Relaxed structures from a DFT study of Ti on C's site at the 30° Shockley partial in C (Fd-3m)

They can include metastable forms and reference structures, such as a clean host or a free molecule. Learned potentials proposed many of the starting structures, and made any amorphous part.

The defect in the perfect supercell (C575Ti), relaxed in r2SCAN:
576
Lattice="13.0796 -12.3316 0 13.0796 12.3316 0 0 0 10.0687" pbc="T T T"
C 13.081 -10.787 0
C 14.531 -10.278 0
C 10.173 -8.726 -0.001
C 14.528 -8.738 -0.001
C 15.977 -8.23 -0.001
C 7.265 -6.675 -0.001
C 15.972 -6.689 -0.001
C 8.718 -4.622 -0.001
C 17.392 -4.636 0.004
C 5.813 -4.109 0
C 5.813 -2.569 0.001
C 10.171 -2.569 -0.001
C 23.263 -2.562 0.006
C 2.908 -2.055 0.002
C 7.266 -2.056 0
C 2.907 -0.515 0.001
C 7.266 -0.516 0.001
C 11.626 -0.516 0
C 20.341 -0.464 0.004
C 24.714 -0.504 0.001
C 0.004 0.003 0.002
C 4.359 -0.003 0.001
C 8.72 -0.003 0.001
C 13.079 -0.001 -0.001
C 4.357 1.536 0.001
C 8.72 1.537 0.002
C 13.08 1.54 0.001
C 21.803 1.559 -0.001
C 5.811 2.047 0.002
C 10.176 2.048 0.004
C 14.533 2.055 0
C 5.807 3.584 0.001
C 10.178 3.584 0.009
C 14.534 3.596 0.002
C 7.265 4.1 0.003
C 11.631 4.104 0.007
C 15.986 4.112 0.001
C 7.263 5.639 0.006
C 11.635 5.645 0.01
C 15.988 5.653 0.002
C 8.762 6.103 0.048
C 13.087 6.163 0.007
C 17.44 6.168 0.001
C 13.092 7.706 0.009
C 17.441 7.709 0.001
C 10.246 8.201 0.048
C 14.54 8.221 0.004
C 14.537 9.763 0.003
C 11.635 10.281 0.003
C 8.934 7.555 0.222
C 18.167 -2.056 1.248
C 12.354 -10.273 1.258
C 12.351 -8.732 1.258
C 16.708 -8.74 1.258
C 9.445 -8.215 1.257
C 13.802 -8.222 1.258
C 9.444 -6.675 1.257
C 13.799 -6.681 1.257
C 18.158 -6.691 1.257
C 6.539 -6.162 1.258
C 10.897 -6.163 1.257
C 15.249 -6.17 1.257
C 19.621 -4.651 1.251
C 6.539 -4.622 1.258
C 10.896 -4.623 1.257
C 15.244 -4.627 1.258
C 7.992 -4.109 1.258
C 12.348 -4.11 1.256
C 16.69 -4.115 1.258
C 21.118 -4.143 1.311
C 3.635 -2.569 1.26
C 7.992 -2.569 1.258
C 12.35 -2.57 1.257
C 16.708 -2.571 1.25
C 21.098 -2.562 1.251
C 5.087 -2.056 1.26
C 9.445 -2.056 1.258
C 13.803 -2.055 1.256
C 22.541 -2.048 1.259
C 0.731 -0.512 1.26
C 5.087 -0.516 1.26
C 9.446 -0.516 1.259
C 13.805 -0.514 1.257
C 18.166 -0.509 1.251
C 22.532 -0.502 1.257
C 2.182 0 1.26
C 6.539 -0.004 1.26
C 10.9 -0.003 1.26
C 15.258 0.001 1.255
C 19.616 0.024 1.258
C 23.985 0.007 1.259
C 2.179 1.54 1.259
C 6.539 1.535 1.26
C 10.902 1.535 1.262
C 15.259 1.542 1.257
C 23.981 1.548 1.258
C 19.616 1.558 1.259
C 7.993 2.047 1.262
C 3.631 2.051 1.259
C 12.355 2.051 1.261
C 16.712 2.058 1.256
C 21.073 2.067 1.257
C 7.995 3.584 1.266
C 12.357 3.592 1.264
C 16.712 3.599 1.258
C 21.072 3.605 1.258
C 5.082 4.102 1.259
C 9.46 4.078 1.282
C 13.809 4.109 1.262
C 18.165 4.116 1.258
C 9.468 5.593 1.294
C 13.812 5.65 1.265
C 18.166 5.656 1.259
C 6.538 6.148 1.259
C 10.921 6.15 1.279
C 15.263 6.166 1.262
C 10.961 7.705 1.294
C 15.266 7.708 1.263
C 12.388 8.219 1.282
C 16.716 8.222 1.261
C 12.364 9.764 1.266
C 13.812 10.279 1.262
C 13.08 -10.788 2.517
C 14.532 -10.277 2.517
C 10.171 -8.73 2.516
C 14.53 -8.736 2.516
C 11.624 -8.219 2.516
C 15.982 -8.224 2.516
C 7.265 -6.675 2.516
C 11.622 -6.678 2.515
C 15.98 -6.683 2.514
C 8.718 -6.162 2.516
C 13.074 -6.166 2.515
C 17.435 -6.171 2.514
C 8.717 -4.622 2.516
C 13.072 -4.624 2.515
C 17.434 -4.629 2.509
C 5.814 -4.109 2.518
C 10.169 -4.109 2.516
C 14.523 -4.112 2.514
C 18.894 -4.115 2.507
C 5.814 -2.569 2.518
C 10.171 -2.569 2.516
C 14.529 -2.57 2.513
C 18.896 -2.572 2.504
C 23.263 -2.567 2.524
C 2.91 -2.055 2.519
C 7.266 -2.056 2.518
C 11.624 -2.056 2.516
C 15.984 -2.055 2.511
C 20.35 -2.055 2.507
C 2.908 -0.514 2.518
C 7.266 -0.517 2.518
C 11.626 -0.516 2.517
C 15.985 -0.513 2.512
C 20.348 -0.507 2.509
C 24.71 -0.51 2.518
C 0.003 0.002 2.518
C 4.36 -0.002 2.518
C 8.72 -0.004 2.519
C 13.079 -0.001 2.516
C 17.438 0.002 2.511
C 21.802 0.007 2.514
C 4.359 1.539 2.518
C 8.721 1.535 2.521
C 13.08 1.539 2.519
C 17.438 1.545 2.513
C 21.799 1.549 2.514
C 10.177 2.043 2.526
C 5.812 2.05 2.518
C 14.533 2.055 2.517
C 18.89 2.066 2.515
C 23.253 2.06 2.516
C 5.811 3.59 2.519
C 10.181 3.576 2.533
C 14.534 3.596 2.52
C 18.891 3.605 2.516
C 7.267 4.101 2.522
C 11.633 4.101 2.528
C 15.987 4.112 2.518
C 20.345 4.117 2.516
C 7.268 5.641 2.524
C 11.638 5.643 2.532
C 15.988 5.653 2.52
C 8.728 6.145 2.538
C 13.09 6.163 2.528
C 17.44 6.169 2.518
C 13.101 7.707 2.533
C 17.442 7.709 2.519
C 10.195 8.22 2.538
C 14.545 8.221 2.527
C 14.539 9.764 2.522
C 11.634 10.279 2.522
C 8.735 7.696 2.561
C 12.352 -10.274 3.775
C 12.351 -8.733 3.774
C 16.71 -8.738 3.775
C 9.445 -8.216 3.773
C 13.803 -8.221 3.774
C 9.444 -6.676 3.774
C 13.801 -6.68 3.772
C 18.162 -6.684 3.773
C 6.539 -6.162 3.775
C 10.896 -6.164 3.773
C 15.253 -6.168 3.771
C 6.54 -4.622 3.776
C 10.895 -4.623 3.773
C 15.252 -4.626 3.769
C 19.619 -4.629 3.772
C 7.992 -4.109 3.775
C 12.345 -4.111 3.772
C 16.707 -4.113 3.767
C 21.077 -4.114 3.792
C 3.636 -2.568 3.778
C 7.992 -2.569 3.776
C 12.349 -2.57 3.773
C 16.711 -2.57 3.767
C 21.076 -2.568 3.772
C 5.088 -2.055 3.777
C 9.445 -2.056 3.776
C 13.803 -2.055 3.772
C 18.166 -2.055 3.766
C 22.53 -2.052 3.777
C 0.729 -0.512 3.777
C 5.087 -0.515 3.776
C 9.446 -0.517 3.777
C 13.805 -0.514 3.773
C 18.166 -0.512 3.767
C 22.528 -0.509 3.773
C 2.181 0 3.776
C 6.54 -0.002 3.777
C 10.9 -0.005 3.778
C 15.258 0.001 3.772
C 19.619 0.006 3.767
C 23.981 0.004 3.775
C 2.179 1.541 3.775
C 6.54 1.537 3.777
C 10.902 1.533 3.781
C 15.259 1.542 3.774
C 19.618 1.55 3.769
C 23.979 1.546 3.774
C 7.993 2.05 3.779
C 3.632 2.053 3.776
C 12.355 2.051 3.78
C 16.711 2.058 3.772
C 21.072 2.062 3.772
C 7.994 3.59 3.781
C 12.357 3.592 3.783
C 16.712 3.6 3.775
C 21.071 3.603 3.773
C 5.084 4.106 3.775
C 9.45 4.1 3.787
C 13.809 4.109 3.781
C 18.164 4.118 3.774
C 9.45 5.643 3.793
C 13.812 5.65 3.783
C 18.166 5.657 3.775
C 6.538 6.16 3.777
C 10.905 6.162 3.789
C 15.264 6.166 3.78
C 10.909 7.707 3.794
C 15.268 7.708 3.782
C 12.363 8.221 3.787
C 16.717 8.222 3.779
C 12.359 9.764 3.781
C 13.811 10.278 3.779
C 13.079 -10.788 5.033
C 14.532 -10.277 5.033
C 10.171 -8.73 5.032
C 14.53 -8.736 5.032
C 11.624 -8.219 5.032
C 15.982 -8.224 5.032
C 7.265 -6.675 5.032
C 11.622 -6.678 5.031
C 15.979 -6.683 5.029
C 8.718 -6.162 5.033
C 13.073 -6.166 5.03
C 17.432 -6.17 5.029
C 8.718 -4.622 5.033
C 13.07 -4.624 5.028
C 17.428 -4.627 5.024
C 5.814 -4.109 5.035
C 10.17 -4.11 5.033
C 14.519 -4.111 5.025
C 18.886 -4.113 5.026
C 5.814 -2.569 5.035
C 10.171 -2.569 5.034
C 14.527 -2.569 5.028
C 18.892 -2.568 5.026
C 23.255 -2.565 5.038
C 2.909 -2.055 5.036
C 7.266 -2.056 5.035
C 11.624 -2.056 5.033
C 15.981 -2.053 5.026
C 20.346 -2.048 5.026
C 2.908 -0.514 5.035
C 7.266 -0.516 5.035
C 11.626 -0.517 5.035
C 15.983 -0.512 5.028
C 20.344 -0.502 5.024
C 24.708 -0.51 5.034
C 0.002 0.002 5.034
C 4.36 -0.002 5.035
C 8.72 -0.003 5.036
C 13.079 -0.001 5.034
C 17.436 0.004 5.026
C 21.8 0.009 5.029
C 4.359 1.539 5.034
C 8.72 1.536 5.037
C 13.08 1.539 5.036
C 17.437 1.547 5.029
C 21.799 1.55 5.029
C 10.175 2.049 5.039
C 5.812 2.051 5.035
C 14.533 2.055 5.034
C 18.889 2.069 5.026
C 23.252 2.061 5.031
C 5.811 3.592 5.035
C 10.175 3.589 5.042
C 14.534 3.596 5.037
C 18.89 3.606 5.029
C 7.265 4.105 5.037
C 11.628 4.107 5.042
C 15.987 4.112 5.035
C 20.344 4.118 5.031
C 7.264 5.647 5.038
C 11.629 5.65 5.045
C 15.988 5.653 5.037
C 8.718 6.162 5.049
C 13.083 6.165 5.042
C 17.44 6.169 5.035
C 8.715 7.71 5.047
C 13.087 7.708 5.043
C 17.442 7.709 5.036
C 10.175 8.223 5.049
C 14.539 8.222 5.039
C 14.537 9.764 5.037
C 11.63 10.279 5.037
C 12.353 -10.273 6.291
C 12.35 -8.732 6.29
C 16.707 -8.74 6.29
C 9.445 -8.214 6.29
C 13.801 -8.222 6.29
C 9.444 -6.675 6.29
C 13.798 -6.681 6.288
C 18.156 -6.687 6.288
C 6.539 -6.162 6.292
C 10.896 -6.163 6.29
C 15.247 -6.169 6.285
C 6.54 -4.622 6.293
C 10.896 -4.623 6.29
C 15.237 -4.625 6.278
C 19.605 -4.629 6.284
C 7.992 -4.109 6.293
C 12.347 -4.11 6.289
C 16.677 -4.113 6.27
C 21.069 -4.108 6.308
C 3.635 -2.569 6.294
C 7.992 -2.569 6.293
C 12.35 -2.57 6.29
C 16.702 -2.568 6.282
C 21.072 -2.554 6.284
C 5.087 -2.056 6.294
C 9.445 -2.056 6.293
C 13.802 -2.055 6.288
C 18.16 -2.051 6.282
C 22.529 -2.046 6.291
C 0.729 -0.512 6.293
C 5.086 -0.516 6.293
C 9.446 -0.516 6.294
C 13.805 -0.514 6.29
C 18.161 -0.504 6.282
C 22.529 -0.501 6.288
C 2.181 0 6.293
C 6.54 -0.003 6.293
C 10.9 -0.003 6.294
C 15.257 0.001 6.289
C 19.609 0.035 6.27
C 23.983 0.008 6.29
C 2.179 1.54 6.292
C 6.539 1.536 6.293
C 10.9 1.537 6.296
C 15.259 1.543 6.291
C 23.98 1.549 6.29
C 19.613 1.564 6.278
C 7.992 2.05 6.295
C 3.631 2.051 6.292
C 12.354 2.053 6.295
C 16.711 2.059 6.289
C 21.071 2.07 6.285
C 7.992 3.589 6.296
C 12.354 3.594 6.298
C 16.712 3.6 6.292
C 21.072 3.606 6.288
C 5.081 4.103 6.291
C 9.447 4.103 6.299
C 13.808 4.11 6.296
C 18.165 4.117 6.29
C 9.444 5.641 6.306
C 13.809 5.652 6.298
C 18.166 5.656 6.293
C 6.532 6.16 6.291
C 10.9 6.165 6.305
C 15.262 6.167 6.296
C 10.908 7.712 6.306
C 15.263 7.708 6.297
C 12.36 8.222 6.299
C 16.715 8.222 6.295
C 12.359 9.766 6.296
C 13.81 10.278 6.295
C 13.081 -10.786 7.55
C 14.531 -10.278 7.55
C 10.173 -8.726 7.548
C 14.527 -8.738 7.548
C 11.625 -8.216 7.549
C 15.976 -8.23 7.548
C 11.623 -6.676 7.549
C 15.97 -6.688 7.544
C 8.718 -6.162 7.55
C 13.074 -6.165 7.548
C 17.413 -6.182 7.539
C 13.071 -4.624 7.547
C 17.38 -4.627 7.511
C 14.52 -4.111 7.544
C 18.817 -4.13 7.51
C 14.526 -2.569 7.546
C 18.883 -2.562 7.542
C 15.979 -2.053 7.543
C 20.339 -1.977 7.51
C 15.983 -0.511 7.546
C 20.328 -0.456 7.512
C 17.435 0.007 7.543
C 21.805 0.03 7.539
C 17.437 1.548 7.547
C 21.802 1.561 7.544
C 18.889 2.069 7.544
C 23.256 2.069 7.548
C 18.89 3.606 7.548
C 20.345 4.118 7.549
C 8.738 7.694 7.529
C 7.265 -6.675 7.55
C 8.718 -4.622 7.551
C 5.814 -4.109 7.552
C 10.17 -4.109 7.55
C 5.813 -2.569 7.552
C 10.171 -2.569 7.551
C 23.262 -2.554 7.55
C 2.908 -2.055 7.553
C 7.266 -2.056 7.552
C 11.624 -2.056 7.55
C 2.907 -0.515 7.552
C 7.266 -0.516 7.552
C 11.626 -0.516 7.551
C 24.713 -0.503 7.55
C 0.004 0.004 7.55
C 4.359 -0.003 7.551
C 8.72 -0.002 7.553
C 13.079 -0.001 7.55
C 4.356 1.535 7.551
C 8.72 1.537 7.553
C 13.08 1.54 7.552
C 5.81 2.048 7.551
C 10.174 2.05 7.554
C 14.533 2.055 7.551
C 5.805 3.584 7.55
C 10.175 3.589 7.557
C 14.534 3.597 7.553
C 7.262 4.101 7.551
C 11.628 4.107 7.557
C 15.986 4.112 7.552
C 7.255 5.637 7.55
C 11.63 5.649 7.559
C 15.988 5.653 7.553
C 8.715 6.167 7.565
C 13.083 6.165 7.557
C 17.44 6.169 7.552
C 13.086 7.707 7.557
C 17.441 7.709 7.553
C 10.169 8.224 7.565
C 14.537 8.221 7.555
C 14.535 9.763 7.554
C 11.633 10.283 7.551
C 19.32 -4.776 8.734
C 21.115 -2.236 8.734
C 12.358 -10.264 8.809
C 16.698 -8.755 8.809
C 12.354 -8.728 8.808
C 9.446 -8.214 8.808
C 13.803 -8.22 8.808
C 9.445 -6.675 8.809
C 13.8 -6.68 8.807
C 18.126 -6.738 8.806
C 6.539 -6.162 8.809
C 10.897 -6.163 8.808
C 15.249 -6.169 8.806
C 6.539 -4.622 8.81
C 10.896 -4.623 8.808
C 15.242 -4.626 8.804
C 7.992 -4.109 8.81
C 12.347 -4.11 8.807
C 16.685 -4.112 8.796
C 3.634 -2.569 8.811
C 7.992 -2.569 8.81
C 12.35 -2.569 8.808
C 16.701 -2.568 8.801
C 5.087 -2.056 8.811
C 9.445 -2.056 8.81
C 13.802 -2.055 8.807
C 18.157 -2.049 8.793
C 22.564 -1.977 8.796
C 0.728 -0.514 8.811
C 5.086 -0.516 8.811
C 9.446 -0.516 8.811
C 13.805 -0.514 8.808
C 18.162 -0.503 8.801
C 22.567 -0.456 8.806
C 2.179 -0.003 8.81
C 6.539 -0.003 8.811
C 10.9 -0.003 8.811
C 15.258 0.001 8.806
C 19.612 0.028 8.796
C 24 0.035 8.808
C 2.176 1.536 8.81
C 6.539 1.537 8.811
C 10.901 1.537 8.812
C 15.259 1.543 8.809
C 19.615 1.559 8.804
C 23.991 1.563 8.808
C 3.624 2.044 8.809
C 7.993 2.05 8.812
C 12.354 2.052 8.812
C 16.711 2.059 8.807
C 21.073 2.068 8.806
C 7.993 3.59 8.812
C 12.355 3.593 8.814
C 16.712 3.6 8.809
C 21.072 3.606 8.807
C 5.061 4.078 8.809
C 9.451 4.101 8.816
C 13.808 4.109 8.813
C 18.165 4.117 8.809
C 9.455 5.637 8.822
C 13.81 5.651 8.814
C 18.166 5.656 8.81
C 6.479 6.103 8.796
C 10.907 6.16 8.819
C 15.262 6.166 8.813
C 10.916 7.703 8.822
C 15.264 7.708 8.813
C 12.363 8.22 8.816
C 16.715 8.222 8.812
C 12.357 9.764 8.812
C 13.809 10.277 8.812
Ti 20.839 -3.946 9.215
C 18.883 -2.562 10.041
C 11.626 -8.216 10.067
C 11.623 -6.677 10.067
C 8.718 -6.162 10.067
C 13.075 -6.165 10.067
C 17.418 -6.187 10.067
C 13.072 -4.624 10.066
C 10.17 -4.109 10.067
C 14.522 -4.111 10.065
C 18.822 -4.143 10.053
C 14.528 -2.569 10.065
C 11.624 -2.056 10.067
C 15.981 -2.054 10.062
C 20.353 -1.977 10.053
C 15.984 -0.512 10.064
C 17.437 0.005 10.062
C 21.811 0.028 10.067
C 17.438 1.547 10.065
C 18.89 2.067 10.066
C 23.257 2.068 10.067
C 18.891 3.605 10.067
C 20.345 4.117 10.067
